At the DFT-HSE06 level, BiNb2Ta3 (Cmmm, no. 65) shows a calculated E_g of 0.0 eV.

According to PET-OMAD-S (machine-learned potential), Zn2Ca2Sb2O (P63/mmc, no. 194) has a V/N of 22 Å³/atom.

According to DFT-PBEsol, FeSi2 (P4/mmm) (-1% uniaxial strain along [001]) has a lowest zone-center optical phonon frequency (negative if imaginary) of 229.7 cm⁻¹.

At the GW (G₀W₀@PBE) level, NaCl-type CsF (uniaxially strained by -0.8% along [001]) shows a calculated E_g of 8.2 eV. As measured, unstrained CsF (Fm-3m) has a band gap of 10.0 eV.

According to DFT-PBEsol, Zn4AuZr (P6/mmm, no. 191) ((11-20) biaxial strain, ε = -0.8%) (remark: without LO-TO splitting) has an ω_max(Γ) of 233 cm⁻¹.

According to DFT-r2SCAN, HfO2 (Pca21, no. 29) (uniaxially strained by -4.5% along [001]) has a d_max from O to its first coordination shell of 2.204 Å and a mean transverse strain ε_trans of 0.966 %.

According to DFT-PBEsol, Al2ZnS4 (P-42m, no. 111) (remark: without LO-TO splitting) has an ω_max(Γ) of 472 cm⁻¹.

At the HLE17 level, CaMg3Ta2N6 (P1) (on the lattice of CaMg3As2N6) shows a calculated E_g of 3.2 eV.